| crystal | symmetry | system | functional | average distance from each atom to its closest neighbor [angstrom] | distance from oxygen to the closest atom in its first coordination shell [angstrom] | longest O bond length in the first coordination shell [angstrom] |
|---|---|---|---|---|---|---|
| monoclinic ordered Zr₀.₂₅Ti₀.₇₅O₂ | Cm | biaxially strained by +2.4% in the (100) plane, cell otherwise fixed | DFT (PBE) | 1.901 | 1.784 | 2.303 |